Calculated properties

clean NiSi(010) surface (indexed in Pnma with b as the shortest axis), surface Ni atom (bonded to 4 Si, and to Cl of the adsorbate; 0.2 Å above the adsorbate-free surface's top heavy atom) beside reacted SiMeCl3 (split into CH3Cl2Si (on Ni and Si) and Cl (on Si)), coverage = 0.89/nm2
functional: r²SCAN ΔSCF on r²SCAN+rVV10 geometries
remark: its lab check passed, but had no case like this; the thin slab distorts; the surface is metastable, as it has a lower form; other products may be lower
nickel 2p3/2 core-electron binding energy shift (ΔCEBE) from the same level in the substrate: -0.89 eV
initial-state contribution to the Ni 2p3/2 core-level shift relative to the substrate peak: -0.91 eV
final-state term of ΔE<sub>B</sub>(Ni 2p3/2) relative to the substrate peak: 0.02 eV